Simulation summary

Crystal & System & Functional & Remark & Result \\
\hline
Si-I & defect pair of Te on a lattice site and C on a lattice site (Te(Si)–C(Si)), spin-polarized, total moment 1 μB at charge state +1 and 0 μB at charge state 0 & r²SCAN + one-dimensional multiphonon theory with HSE06 coupling & from an extrapolated curve; other routes probably dominate; such values missed their lab check badly, and real capture can be far faster & direct multiphonon capture cross-section at 300 K (electron capture at charge +1) 8.6e-18 cm² \\
anatase TiO2 & substitutional Co impurity at the Ti site (Co(Ti)), spin magnetic moments of 3 and 4 μB in charge states 0 and -1, respectively, metastable in charge state 0 & HSE06 + one-dimensional multiphonon theory & the same atoms are lower as another defect; a lower electronic state was found; the host also self-traps holes; such values missed their lab check badly, and real capture can be far faster & direct multiphonon capture cross-section at 300 K (hole capture at charge -1) 1.3e-14 cm²; direct multiphonon capture cross-section at 150 K (hole capture at charge -1) 2.9e-14 cm²; direct multiphonon capture cross-section at 450 K (hole capture at charge -1) 7.7e-15 cm²; direct multiphonon capture coefficient at 300 K (hole capture at charge -1) 1.2e-07 cm³/s; activation energy of the capture cross-section near 300 K (hole capture at charge -1) -0.03 eV \\
beta-SiC & substitutional W impurity at the Si site (W(Si)), spin-polarized, total moment 0 μB at charge state +2 and 1 μB at charge state +1 & HISS + one-dimensional multiphonon theory with HSE06 coupling & from an extrapolated curve; other routes probably dominate; such values missed their lab check badly, and real capture can be far faster & direct multiphonon capture cross-section at 300 K (electron capture at charge +2) 2.5e-23 cm² \\